First-principles data

According to r²SCAN, Zr at the coincidence interface of Mo(110) with Si-terminated 3C-SiC(111) (one solute atom per 0.84 nm², matched at 6:5 surface cells, rotated by 19.5°, SiC strained by 2.3% and 0.2%) (remark: not checked against measurements; an idealized interface, with no sites tried inside the SiC; includes a transfer of charge that parted faces wouldn't have) has a free-surface segregation energy from a substitutional site in bulk Mo (negative if bound) (solute on the SiC fracture surface) of -0.12 eV.
At the r²SCAN level, grain-boundary Au in bcc Mo, S3 (112)[1-10] symmetric tilt boundary (solute coverage of one atom per 0.73 nm²) (remark: not checked against measurements) shows a free-surface segregation energy from a substitutional site in bulk Mo (negative if bound) (solute at its most stable site on either fracture surface) of -2.10 eV.
At the r²SCAN level, Ru at the coincidence-site interface formed by Mo(110) and wurtzite-type AlN(000-1) with N termination (0.84 nm² of interface per solute atom, surface cell ratio 6:5, relative rotation 19.5°, residual AlN strain 1.4% / -0.6%) (remark: not checked against measurements; an idealized interface, with no sites tried inside the AlN) shows a free-surface segregation energy from a substitutional site in bulk Mo (negative if bound) (solute on the Mo fracture surface) of -0.61 eV.